Computed values

[DFT-r2SCAN] rhombohedral lanthanum aluminum oxide, interstitial H atom next to a vacancy on the O sublattice (H_i–V_O) (remark: the atom fills the vacancy): binding energy (positive if they attract) (v_O(0) + H_i(+1) → v_O–H_i(+1)) = 3.83 eV